First-principles data

| formula | space group | system | theory | remark | result |
|---|---|---|---|---|---|
| PtSi | Pnma | suspended (100)-oriented film, 1.68 nm in thickness,, atomic layers: 24, termination: Si on Pt (both faces), unrelaxed first interlayer spacing: 0.96 Å, temperature: 300 K, current direction: [010] | PBEsol + non-self-consistent spin-orbit coupling on rescaled r2SCAN geometries | not checked against measurements | ballistic conductance normalised to width 7.39 G₀/nm; area-normalized ballistic conductance 0.341 ×10¹⁵ S/m²; ballistic conductance per unit area normalised by its bulk value 0.840; conductivity normalised by its bulk value at the same constant τ 0.722 |
| PdSi | Pnma | suspended (010)-oriented film, 0.17 nm in thickness,, conduction along [001] at 300 K, thickness of 1 atomic plane | PBEsol + non-self-consistent spin-orbit coupling on rescaled r2SCAN geometries | not checked against measurements; as cut, the layer is separate chains rather than a bonded sheet; partly reconstructed from the ideal cut | ballistic conductance normalised to width 2.21 G₀/nm; area-normalized ballistic conductance 0.999 ×10¹⁵ S/m²; ballistic conductance per unit area normalised by its bulk value 2.16; conductivity normalised by its bulk value at the same constant τ 1.13 |
| TaC | Fm-3m | suspended (100)-oriented film, 1.79 nm in thickness,, 8-layer slab at 300 K, current in the [001] direction | PBEsol on rescaled r2SCAN geometries | not checked against measurements | ballistic conductance normalised to width 21.9 G₀/nm; area-normalized ballistic conductance 0.954 ×10¹⁵ S/m²; ballistic conductance per unit area normalised by its bulk value 1.00; conductivity normalised by its bulk value at the same constant τ 0.828 |
| Al₃Ir | P6₃/mmc | suspended (10-10)-oriented film, 1.94 nm in thickness,, 16 atomic layers thick, Al-terminated top and bottom, current in the [1-210] direction at 300 K | RPBE on rescaled r2SCAN geometries | not checked against measurements; partly reconstructed from the ideal cut | ballistic conductance per unit width for a Fermi level shift of -0.2 eV 11.4 G₀/nm; ballistic conductance per unit width for a Fermi level shift of -0.1 eV 10.1 G₀/nm; ballistic conductance per unit width for a Fermi level shift of +0.1 eV 8.79 G₀/nm; ballistic conductance per unit width for a Fermi level shift of +0.2 eV 7.84 G₀/nm |